Simulation summary

We ran rev-vdW-DF2 on SiH₂I₂ on Ni/Si-terminated NiSi(111) in the presence of preadsorbed PF₃ (2.6 × 10¹⁴ cm⁻²) (cell cross-section 1.16 nm^2) (remark: it may split as it lands) and found that its shortest bond from adsorbate I to surface Si is 3.14 Å, its longest I-Si bond length within the adsorbate is 2.50 Å and its Si-H bond length within the adsorbate is 1.48 Å.